formula  symmetry  theory  Hill shear modulus [GPa]  E_Hill [GPa]  Hill-averaged Poisson ratio  speed of sound (longitudinal, polycrystalline) [km s⁻¹]  isotropic aggregate V_S [km s⁻¹]  θ_D from elastic constants [K]
BiLuO4  C2/c  SevenNet-l3i5 (machine-learned potential)  50.50  132.0  0.307  4.364  2.303  325.8